Formula	Symmetry	Theory	Result
Sr3Pt3Zn	Cmcm	DFT (r2SCAN)	main component V$_{zz}$ of the EFG tensor at Zn 9.46 ×10²¹ V/m²; η of the EFG at Zn 0.66; abs(C$_{Q}$) for Zn 27.9 MHz; highest NQR transition frequency for Zn 7.80 MHz
Al$_{4}$Ge$_{2}$LaRu	P4/mmm, no. 123	DFT (r2SCAN)	main component V$_{zz}$ of the EFG tensor at La 6.28 ×10²¹ V/m²; η of the EFG at La 0.00; abs(C$_{Q}$) for La 31.3 MHz; highest NQR transition frequency for La 6.70 MHz; main component V$_{zz}$ of the EFG tensor at Ru -1.13 ×10²¹ V/m²; η of the EFG at Ru 0.00
AlCuS$_{4}$Zr	Imma, no. 74	DFT (r2SCAN)	main component V$_{zz}$ of the EFG tensor at Cu -2.22 ×10²¹ V/m²; η of the EFG at Cu 0.72; abs(C$_{Q}$) for Cu 11.8 MHz; highest NQR transition frequency for Cu 6.40 MHz; main component V$_{zz}$ of the EFG tensor at Al 1.34 ×10²¹ V/m²; η of the EFG at Al 0.32
As$_{2}$FeMg$_{2}$Ru	C2/m, no. 12	DFT (r2SCAN)	main component V$_{zz}$ of the EFG tensor at Fe -1.92 ×10²¹ V/m²; η of the EFG at Fe 0.43; main component V$_{zz}$ of the EFG tensor at Ru -3.37 ×10²¹ V/m²; η of the EFG at Ru 0.69; abs(C$_{Q}$) for Ru 37.4 MHz; highest NQR transition frequency for Ru 10.4 MHz
BiCaF$_{2}$Sr	I4mm, no. 107	DFT (r2SCAN)	main component V$_{zz}$ of the EFG tensor at F -1.44 ×10²¹ V/m²; η of the EFG at F 0.23
AgSe$_{4}$Sn$_{3}$	I4/mmm, no. 139	r2SCAN+rVV10	main component V$_{zz}$ of the EFG tensor at Ag 1.96 ×10²¹ V/m²; η of the EFG at Ag 0.00
GeMgP	P-3m1, no. 164	DFT (r2SCAN)	main component V$_{zz}$ of the EFG tensor at Mg 2.91 ×10²¹ V/m²; η of the EFG at Mg 0.00; abs(C$_{Q}$) for Mg 14.0 MHz; highest NQR transition frequency for Mg 4.20 MHz; main component V$_{zz}$ of the EFG tensor at Ge -0.85 ×10²¹ V/m²; η of the EFG at Ge 0.01
H$_{4}$K$_{2}$Pd	I4/mmm, no. 139	DFT (r2SCAN)	main component V$_{zz}$ of the EFG tensor at K -1.04 ×10²¹ V/m²; η of the EFG at K 0.00; abs(C$_{Q}$) for K 1.52 MHz; highest NQR transition frequency for K 0.759 MHz; main component V$_{zz}$ of the EFG tensor at H 0.97 ×10²¹ V/m²; η of the EFG at H 0.04
lutetium nickelate	Imma, no. 74	r2SCAN+U	main component V$_{zz}$ of the EFG tensor at Lu -19.5 ×10²¹ V/m²; η of the EFG at Lu 0.66; abs(C$_{Q}$) for Lu 1641 MHz; highest NQR transition frequency for Lu 336 MHz; main component V$_{zz}$ of the EFG tensor at Ni 1.68 ×10²¹ V/m²; η of the EFG at Ni 0.32
MoSiTa	P-62m, no. 189	DFT (r2SCAN)	main component V$_{zz}$ of the EFG tensor at Ta 18.6 ×10²¹ V/m²; η of the EFG at Ta 0.39; abs(C$_{Q}$) for Ta 1425 MHz; highest NQR transition frequency for Ta 300 MHz; main component V$_{zz}$ of the EFG tensor at Mo 4.23 ×10²¹ V/m²; η of the EFG at Mo 0.80
Co$_{3}$MgSb$_{3}$Ta$_{2}$	Cc, no. 9	DFT (r2SCAN)	main component V$_{zz}$ of the EFG tensor at Mg -0.29 ×10²¹ V/m²; η of the EFG at Mg 0.53; abs(C$_{Q}$) for Mg 1.39 MHz; highest NQR transition frequency for Mg 0.397 MHz
AgAu$_{2}$Ba$_{4}$	Pnma, no. 62	DFT (r2SCAN)	main component V$_{zz}$ of the EFG tensor at Ag -2.61 ×10²¹ V/m²; η of the EFG at Ag 0.71
C$_{8}$H$_{8}$ClCuN$_{2}$	P-1, no. 2	r2SCAN+rVV10	main component V$_{zz}$ of the EFG tensor at Cl 10.1 ×10²¹ V/m²; η of the EFG at Cl 0.27; abs(C$_{Q}$) for Cl 20.0 MHz; highest NQR transition frequency for Cl 10.1 MHz
Br$_{3}$Cl$_{3}$Li$_{8}$O	R-3m, no. 166	DFT (r2SCAN)	main component V$_{zz}$ of the EFG tensor at O -0.40 ×10²¹ V/m²; η of the EFG at O 0.00; abs(C$_{Q}$) for O 0.245 MHz; highest NQR transition frequency for O 0.074 MHz; main component V$_{zz}$ of the EFG tensor at Br 8.00 ×10²¹ V/m²; η of the EFG at Br 0.06
Y2Ru2Ge2C	C2/m	DFT (r2SCAN)	main component V$_{zz}$ of the EFG tensor at Ge 10.0 ×10²¹ V/m²; η of the EFG at Ge 0.48; abs(C$_{Q}$) for Ge 47.6 MHz; highest NQR transition frequency for Ge 7.78 MHz; main component V$_{zz}$ of the EFG tensor at C -3.38 ×10²¹ V/m²; η of the EFG at C 0.33
NaPtS$_{3}$U	Cmcm, no. 63	DFT (r2SCAN)	main component V$_{zz}$ of the EFG tensor at Na 0.58 ×10²¹ V/m²; η of the EFG at Na 0.60; abs(C$_{Q}$) for Na 1.46 MHz; highest NQR transition frequency for Na 0.775 MHz